Calculated properties

Calculations on the reaction HI* + O* → OH* + I* on Al/Cu-terminated θ-CuAl2(101) with rev-vdW-DF2 yield an I-H bond length in the transition state (breaking bond) of 1.73 Å, a forming H-O bond distance at the TS of 1.55 Å, an absolute value of the transition-state imaginary frequency, frozen slab of 89 1/cm, a Bader charge on the adsorbate in the transition state (net) of -1.77 e and a ZPE correction to the forward barrier of -0.01 eV.